Computed values

crystal  case  theory  remark  O 1s core-electron binding energy (CEBE) from the adsorbate-free substrate's vacuum level on a scale anchored to one measured line [eV]  O 1s chemical shift referenced to the substrate's own O 1s line [eV]  O 1s BE shift from the substrate line (initial-state part only) [eV]  screening component of the substrate-referenced oxygen 1s binding-energy shift [eV]
α-cristobalite SiO2(101) with 4.9 Q³ silanols/nm²  surface O atom (bonded to Si, and to Hf of the adsorbate; 0.3 Å below the adsorbate-free surface's top heavy atom) beside the adsorbed product of the step Hf-O-H* + LaCp3 → Hf-O-La(C5H5)2* + CpH (earlier: HfCl4 binds at O-H and loses Cl as HCl, then H2O replaces the grafted group's Cl with OH, releasing HCl (three times)), adsorbed at a surface density of 0.61 × 10¹⁴ per cm²  r²SCAN ΔSCF on r²SCAN+rVV10 geometries  its lab check passed, but had no case like this; the product may have lower forms  537.16  -0.81  -0.21  -0.60
hydroxylated monoclinic HfO2(-111), with 2.3 terminal OH and 2.3 bridging OH per nm²  O atom (in F4HMoO; bonded to H and Mo, and to Hf of the surface) of the adsorbed product of the step O-MoF5* + H2O → O-MoF4(OH)* + HF (earlier: MoF6 binds at O-H and loses F as HF), coverage 0.76 per nm²  r²SCAN ΔSCF on r²SCAN+rVV10 geometries  its lab check passed, but had no case like this; the product may have lower forms  537.67  2.47  1.64  0.83